Simulation summary

Calculations on a (110)-oriented Cu$_{3}$SrGe$_{2}$ surface (space group C2/m) (t$_{film}$ = 11.6 Å) with HSE yield a calculated band gap E$_{g}$ of 0.00 eV.